Computed values

rev-vdW-DF2 on r2SCAN+rVV10 geometries gives one Cl2 molecule in a-C:H network whose H atomic fraction is 36% (represented by C96H54) (remark: not checked against measurements; the glass is a bond-switching model; for the intact gas, which may also react with the glass) a median lowest-site insertion energy E_ins (5 cells, free-gas reference, negative = bound) of 1.62 eV.
r2SCAN on r2SCAN+rVV10 geometries predicts that one CH4 molecule in low-k organosilicate glass (SiCOH) with a 1:3 CH3:Si ratio (Si30C10O55H30 supercell) (remark: not checked against measurements; the glass is a bond-switching model) has a median lowest-site insertion energy E_ins (5 cells, free-gas reference, negative = bound) of -0.07 eV.
rev-vdW-DF2 on r2SCAN+rVV10 geometries gives one CO2 molecule in amorphous SiO2 of low density (remark: not checked against measurements; the glass is a bond-switching model) a median lowest-site insertion energy E_ins (5 cells, free-gas reference, negative = bound) of -0.37 eV.
r2SCAN+rVV10 predicts that one triplet O2 molecule in a-SiOC (9 at.% C, H-free, Si42C10O64 supercell) (remark: not checked against measurements; the glass is a bond-switching model; the search can miss sites where the gas takes an electron or reacts) has a median lowest-site insertion energy E_ins (5 cells, free-gas reference, negative = bound) of -0.30 eV and a ZPE-corrected solution energy at the most stable site (relative to the free gas, negative if bound, median of 5 cells) of -0.28 eV.
PBE0-D3(BJ) on r2SCAN+rVV10 geometries predicts that one Ar atom in porous low-k organosilicate glass (SiCOH) with two methyl groups per three Si atoms (simulated as Si27C18O45H54) (remark: not checked against measurements; the glass is a bond-switching model) has a median lowest-site insertion energy E_ins (5 cells, free-gas reference, negative = bound) of -0.18 eV.
r2SCAN on r2SCAN+rVV10 geometries predicts that one He atom in Si4O5N2 in the amorphous state (remark: not checked against measurements; a learned potential made the glass) has a median lowest-site insertion energy E_ins (5 cells, free-gas reference, negative = bound) of 0.01 eV.
PBE0-D3(BJ) on r2SCAN+rVV10 geometries gives one NH3 molecule in a-BN (sp²) (remark: not checked against measurements; the glass is a bond-switching model; for the intact gas, which may also react with the glass; in some cells counted from a lower form of the glass) a median lowest-site insertion energy E_ins (5 cells, free-gas reference, negative = bound) of -1.57 eV.
PBE0-D3(BJ) on r2SCAN+rVV10 geometries gives one He atom in ZrO2 in the amorphous state (remark: not checked against measurements; a learned potential made the glass) a median lowest-site insertion energy E_ins (5 cells, free-gas reference, negative = bound) of 0.18 eV.
r2SCAN on r2SCAN+rVV10 geometries predicts that one Xe atom in BPSG (Si28B6P4O75 model, Si:B:P = 14:3:2) (remark: not checked against measurements; the glass is a bond-switching model) has a median lowest-site insertion energy E_ins (5 cells, free-gas reference, negative = bound) of 0.24 eV.
r2SCAN on r2SCAN+rVV10 geometries gives one NH3 molecule in amorphous Si:H at 10 at.% H concentration (cell composition H12Si108) (remark: not checked against measurements; a learned potential made the glass; in some cells counted from a lower form of the glass) a median lowest-site insertion energy E_ins (5 cells, free-gas reference, negative = bound) of -0.97 eV.
rev-vdW-DF2 on r2SCAN+rVV10 geometries gives one Ne atom in amorphous SiOCN with 11% H (modelled as Si40O40N18C10H14) (remark: not checked against measurements; the glass is a bond-switching model) a median lowest-site insertion energy E_ins (5 cells, free-gas reference, negative = bound) of -0.11 eV.
r2SCAN on r2SCAN+rVV10 geometries gives one triplet O2 molecule in organosilicate glass (SiCOH) with CH2 as a quarter of its bridges (modelled as Si32C16O48H32) (remark: not checked against measurements; the glass is a bond-switching model; the search can miss sites where the gas takes an electron or reacts) a median lowest-site insertion energy E_ins (5 cells, free-gas reference, negative = bound) of -0.09 eV.
PBE0-D3(BJ) on r2SCAN+rVV10 geometries gives one Ne atom in Si3N4 in the amorphous state (remark: not checked against measurements; a learned potential made the glass) a median lowest-site insertion energy E_ins (5 cells, free-gas reference, negative = bound) of 0.27 eV.
r2SCAN+rVV10 gives one He atom in amorphous SiBCN with 8 at.% H (Si28B24N54C8H10 model) (remark: not checked against measurements; the glass is a bond-switching model) a median lowest-site insertion energy E_ins (5 cells, free-gas reference, negative = bound) of -0.05 eV and a ZPE-corrected solution energy at the most stable site (relative to the free gas, negative if bound, median of 5 cells) of -0.03 eV.
r2SCAN+rVV10 gives one He atom in Al2SiO5 in the amorphous state (remark: not checked against measurements; a learned potential made the glass; in some cells counted from a lower form of the glass) a median lowest-site insertion energy E_ins (5 cells, free-gas reference, negative = bound) of 0.02 eV and a ZPE-corrected solution energy at the most stable site (relative to the free gas, negative if bound, median of 5 cells) of 0.05 eV.
r2SCAN+rVV10 gives one H2O molecule in amorphous SiO_x network with stoichiometry x = 1.5 (represented by Si44O66) (remark: not checked against measurements; the glass is a bond-switching model) a median lowest-site insertion energy E_ins (5 cells, free-gas reference, negative = bound) of -0.65 eV and a ZPE-corrected solution energy at the most stable site (relative to the free gas, negative if bound, median of 5 cells) of -0.56 eV.
PBE0-D3(BJ) on r2SCAN+rVV10 geometries predicts that one H2O molecule in amorphous HfSiO4 (remark: not checked against measurements; a learned potential made the glass; for the intact gas, which may also react with the glass) has a median lowest-site insertion energy E_ins (5 cells, free-gas reference, negative = bound) of -1.26 eV.
r2SCAN on r2SCAN+rVV10 geometries predicts that one HCl molecule in hydrogenated a-SiCN containing 21 atom % H (Si46N32C26H28 supercell) (remark: not checked against measurements; the glass is a bond-switching model; for the intact gas, which may also react with the glass; in some cells counted from a lower form of the glass) has a median lowest-site insertion energy E_ins (5 cells, free-gas reference, negative = bound) of -0.27 eV.
r2SCAN on r2SCAN+rVV10 geometries gives one CO molecule in methylated silica glass (SiCOH) with equal numbers of methyl groups and Si atoms (simulation cell Si22C22O33H66) (remark: not checked against measurements; the glass is a bond-switching model) a median lowest-site insertion energy E_ins (5 cells, free-gas reference, negative = bound) of -0.03 eV.
r2SCAN+rVV10 gives one Ar atom in GeS2 in the amorphous state (remark: not checked against measurements; a learned potential made the glass) a median lowest-site insertion energy E_ins (5 cells, free-gas reference, negative = bound) of -0.19 eV and a ZPE-corrected solution energy at the most stable site (relative to the free gas, negative if bound, median of 5 cells) of -0.18 eV.
rev-vdW-DF2 on r2SCAN+rVV10 geometries gives one triplet O2 molecule in Si2N2O in the amorphous state (remark: not checked against measurements; a learned potential made the glass; the search can miss sites where the gas takes an electron or reacts) a median lowest-site insertion energy E_ins (5 cells, free-gas reference, negative = bound) of 0.10 eV.
rev-vdW-DF2 on r2SCAN+rVV10 geometries gives one Ar atom in amorphous HfO2 (remark: not checked against measurements; a learned potential made the glass) a median lowest-site insertion energy E_ins (5 cells, free-gas reference, negative = bound) of 1.72 eV.
PBE0-D3(BJ) on r2SCAN+rVV10 geometries gives one N2 molecule in PSG with a 1:8 P:Si atomic ratio (modeled as Si32P4O74) (remark: not checked against measurements; the glass is a bond-switching model) a median lowest-site insertion energy E_ins (5 cells, free-gas reference, negative = bound) of -0.26 eV.
r2SCAN+rVV10 predicts that one CO molecule in amorphous SiO2 with one OH group per six Si atoms (Si36O75H6 model) (remark: not checked against measurements; the glass is a bond-switching model) has a median lowest-site insertion energy E_ins (5 cells, free-gas reference, negative = bound) of -0.34 eV and a ZPE-corrected solution energy at the most stable site (relative to the free gas, negative if bound, median of 5 cells) of -0.30 eV.